DFT results

DFT-r2SCAN run on cubic Tl2CuRhF6 [#225] finished: n-type DOS effective mass = 1.7 m₀, N_c at 300 K = 5.5e+19 per cm³, CB1–CB2 separation = 1.19 eV, m_h* = 1.5 m₀, hole DOS mass m_dh = 15 m₀, N_V (300 K) = 1.4e+21 per cm³
r2SCAN+rVV10 run on cubic Cs2LiGdAt6 [#225] finished: n-type DOS effective mass = 27 m₀, N_c at 300 K = 3.5e+21 per cm³, energy of the next same-spin conduction band above the lowest conduction band = 0.04 eV, m_h* = 1.0 m₀, hole DOS mass m_dh = 4.0 m₀, N_V (300 K) = 2e+20 per cm³